Calculated properties

Task: estimate the DFT (PBEsol) result for MgNi2-type TiCo2 (uniaxially strained by +1% along [0001]).
Answer: mean lateral strain ε_lat -0.252 %

Q: What does DFT (r2SCAN) give for Ca1 Cu1 P1 (P6_3/mmc) (uniaxially strained by -1.5% along [0001])?
A: The mean lateral strain ε_lat is 0.245 %.

Q: What does DFT (PBEsol) give for ordered PbS0.25Se0.75 (I4/mmm) (uniaxially strained by +2.25% along [001])?
A: The mean lateral strain ε_lat is -0.196 %.

Q: What does DFT (PBEsol) give for Cd1 Sb2 Sn1 (R3m) (uniaxially strained by -0.75% along [1-100])?
A: The mean lateral strain ε_lat is 0.273 %.

Task: estimate the DFT (PBE) result for InGaAl2N4 (P3m1) (+3% uniaxial strain along [0001]).
Answer: mean lateral strain ε_lat -0.573 %

Q: What does DFT (PBE) give for Cs1 I1 K1 N1 O8 (I-4m2) (uniaxially strained by +1.2% along [110])?
A: The mean lateral strain ε_lat is -0.443 %.

Q: What does DFT (PBE) give for In2GaAlO6 (R3) (+0.75% uniaxial strain along [0001])?
A: The mean lateral strain ε_lat is -0.171 %.

Q: What does DFT (PBE) give for Al4 Cu1 Rh1 (I422) (uniaxially strained by +1% along [110])?
A: The mean lateral strain ε_lat is -0.313 %.

Task: estimate the DFT (PBEsol) result for Co2 Fe1 Si6 (P-3m1) (uniaxially strained by -1% along [0001]).
Answer: mean lateral strain ε_lat 0.338 %

Task: estimate the DFT (PBE) result for CuGaPCl (R3m) (+1.5% uniaxial strain along [0001]).
Answer: mean lateral strain ε_lat -0.261 %

Q: What does DFT (PBEsol) give for Al1 O3 Sc1 (R3m) (uniaxially strained by -1% along [11-20])?
A: The mean lateral strain ε_lat is 0.326 %.

Task: estimate the DFT (PBEsol) result for As4 Ba8 H2 O1 (I4/mmm) (uniaxially strained by -0.5% along [001]).
Answer: mean lateral strain ε_lat 0.099 %

Q: What does DFT (r2SCAN) give for ordered Ga0.75Al0.25As (P3m1) (uniaxially strained by +2.4% along [0001])?
A: The mean lateral strain ε_lat is -0.350 %.

Task: estimate the DFT (PBEsol) result for C2 Ta1 Zr1 (R-3m) (uniaxially strained by +2% along [0001]).
Answer: mean lateral strain ε_lat -0.479 %

Q: What does DFT (PBE) give for Al2 In1 O6 Sc1 (R3) (uniaxially strained by -1.5% along [0001])?
A: The mean lateral strain ε_lat is 0.257 %.

Q: What does DFT (PBE) give for Ag1 Au6 Rb1 S4 (Cm) (uniaxially strained by +1% along [010])?
A: The mean lateral strain ε_lat is -0.240 %.

Task: estimate the DFT (r2SCAN) result for C3 Mo2 Si1 Zr2 (P6_3mc) (uniaxially strained by +1.5% along [1-100]).
Answer: mean lateral strain ε_lat -0.422 %

Q: What does DFT (PBE) give for Ag1 C2 K1 Mo2 (P-6m2) (uniaxially strained by -0.75% along [0001])?
A: The mean lateral strain ε_lat is 0.149 %.

Task: estimate the r2SCAN+D3(BJ) result for Pt2 S3 Se3 Sn1 (P3m1) (uniaxially strained by +1.5% along [11-20]).
Answer: mean lateral strain ε_lat -0.651 %

Q: What does DFT (PBE) give for Ag1 Cu2 Pt1 (R-3m) (uniaxially strained by +0.8% along [0001])?
A: The mean lateral strain ε_lat is -0.199 %.

Task: estimate the DFT (PBEsol) result for Al3 As2 Sb1 (P3m1) (uniaxially strained by +0.75% along [1-100]).
Answer: mean lateral strain ε_lat -0.186 %

Q: What does DFT (PBE) give for hexagonal CsMgCl3 (P6_3/mmc) (uniaxially strained by -0.75% along [0001])?
A: The mean lateral strain ε_lat is 0.093 %.

Task: estimate the DFT (PBEsol) result for ordered Cd0.5Zn0.5Te (P3m1) (uniaxially strained by +0.8% along [1-100]).
Answer: mean lateral strain ε_lat -0.245 %

Task: estimate the PBE+D3(BJ) result for 1T-HfS2 (P-3m1) (+2% uniaxial strain along [1-100]).
Answer: mean lateral strain ε_lat -0.329 %

Q: What does DFT (PBEsol) give for rhombohedral Sb (R-3m) (+1% uniaxial strain along [11-20])?
A: The mean lateral strain ε_lat is -0.358 %.

Q: What does DFT (PBE) give for Ir2 Pd1 (I4/mmm) (uniaxially strained by -2% along [001])?
A: The mean lateral strain ε_lat is 0.655 %.

Q: What does DFT (PBEsol) give for C6 Hf1 Ta5 (P-3m1) (uniaxially strained by +1.2% along [0001])?
A: The mean lateral strain ε_lat is -0.300 %.

Q: What does DFT (PBE) give for N7 Nb1 Ti6 (R-3m) (uniaxially strained by -2.25% along [0001])?
A: The mean lateral strain ε_lat is 0.657 %.

Q: What does DFT (PBEsol) give for ordered Ga1.5Al0.5O3 (R3) (uniaxially strained by +1.2% along [1-100])?
A: The mean lateral strain ε_lat is -0.351 %.

Task: estimate the DFT (r2SCAN) result for Nb1 O2 (I4_1/amd) (uniaxially strained by -0.5% along [110]).
Answer: mean lateral strain ε_lat 0.179 %

Task: estimate the DFT (PBE) result for ordered Ga0.5Al0.5N (P3m1) (uniaxially strained by +0.75% along [0001]).
Answer: mean lateral strain ε_lat -0.135 %

Q: What does DFT (PBEsol) give for In1 O3 Sc1 (R32) (uniaxially strained by +1% along [1-100])?
A: The mean lateral strain ε_lat is -0.353 %.